[r2SCAN+rVV10, for the best-conducting or the mean polarisation] Y5GaTe4 [I4/m, No. 87] (remark: above a zero of ε1 at 1.05 eV that is too damped to count): energy of the lowest plasmon for the best-conducting or the mean polarisation = 15.67 eV
[r2SCAN, for the best-conducting or the mean polarisation] Zr3Fe4Si4 [Immm] (remark: above a zero of ε1 at 0.33 eV that is too damped to count): energy of the lowest plasmon for the best-conducting or the mean polarisation = 18.75 eV
[r2SCAN, for the best-conducting or the mean polarisation] ullmannite-type NiSbSe (remark: above a zero of ε1 at 0.29 eV that is too damped to count): energy of the lowest plasmon for the best-conducting or the mean polarisation = 19.16 eV
[r2SCAN, for the best-conducting or the mean polarisation] Mg2NiIr5B2 [P4/mbm] (remark: above a zero of ε1 at 2.09 eV that is too damped to count): energy of the lowest plasmon for the best-conducting or the mean polarisation = 23.80 eV
[r2SCAN, for the best-conducting or the mean polarisation] SrCu9Ge4 [I4/mcm, No. 140] (remark: above a zero of ε1 at 0.46 eV that is too damped to count): energy of the lowest plasmon for the best-conducting or the mean polarisation = 15.55 eV
[r2SCAN, for the best-conducting or the mean polarisation] Ti4CN3 [R-3m, No. 166] (remark: above a zero of ε1 at 2.12 eV that is too damped to count): energy of the lowest plasmon for the best-conducting or the mean polarisation = 12.52 eV
[r2SCAN, for the best-conducting or the mean polarisation] ZnMn2Te4 [Fd-3m, No. 227] (remark: above a zero of ε1 at 1.51 eV that is too damped to count): energy of the lowest plasmon for the best-conducting or the mean polarisation = 16.07 eV
[r2SCAN, for the best-conducting or the mean polarisation] La4SnTe3 [Cmmm, No. 65] (remark: above a zero of ε1 at 1.09 eV that is too damped to count): energy of the lowest plasmon for the best-conducting or the mean polarisation = 13.56 eV
[r2SCAN, for the best-conducting or the mean polarisation] IrAl5 [I4/mcm, No. 140], wavelength: 633, thickness: 10 (remark: above a zero of ε1 at 0.38 eV that is too damped to count): energy of the lowest plasmon for the best-conducting or the mean polarisation = 18.24 eV
[r2SCAN, for the best-conducting or the mean polarisation] Ho4Mn3RuSi4 [P-4m2] (remark: above a zero of ε1 at 0.25 eV that is too damped to count): energy of the lowest plasmon for the best-conducting or the mean polarisation = 16.23 eV
[r2SCAN, for the best-conducting or the mean polarisation] Ti2AlC MAX phase [P6_3/mmc, No. 194] (remark: above a zero of ε1 at 1.64 eV that is too damped to count): energy of the lowest plasmon for the best-conducting or the mean polarisation = 16.83 eV
[PBEsol, for the best-conducting or the mean polarisation] V10Ge3Si3 [Fmm2, No. 42], wavelength: 800, thickness: 10 (remark: above a zero of ε1 at 0.16 eV that is too damped to count): energy of the lowest plasmon for the best-conducting or the mean polarisation = 20.07 eV